Calculated properties

LaPd8In2 (010) surface [P-1, No. 2], d_slab = 12.3 Å | HSE | density of states within about 0.2 eV of the Fermi energy: 0.316 states/eV per atom
La6In2Sb, (10-10)-cut slab, ~8 Å thick, indexed on the ordered crystal's axes, outermost In replaced by Al | PBEsol+SOC | density of states within about 0.2 eV of the Fermi energy: 1.642 states/eV per atom
Mg4Ag4BiSb3 [I4mm, No. 107] | GGA-PBEsol | formation enthalpy: -0.2 eV per atom
La2SnSe5 [Pbam], (100) surface, 8.1 Å film | GGA-PBEsol | surface energy per unit area: 0.4 J m⁻²